Calculated properties

When Hf$_5$Te$_4$ (space group I4/m) is calculated with DFT (r2SCAN), the percent change in lattice parameter a per 1% change in volume is 0.33 and the relative change in cell parameter c (%) for a relative volume change of 1% is 0.34.

We ran r2SCAN+U on 21R-Ba$_7$Ca$_2$Mn$_5$O$_{20}$ and found that its percent change in lattice parameter a per 1% change in volume is 0.36 and its relative change in cell parameter c (%) for a relative volume change of 1% is 0.29.

When TeO3 (space group R-3c) is calculated with DFT (r2SCAN), the percent change in lattice parameter a per 1% change in volume is 0.47 and the relative change in cell parameter c (%) for a relative volume change of 1% is 0.06.

When TlNi2S2 (space group I4/mmm) is calculated with DFT (r2SCAN), the percent change in lattice parameter a per 1% change in volume is 0.30 and the relative change in cell parameter c (%) for a relative volume change of 1% is 0.40.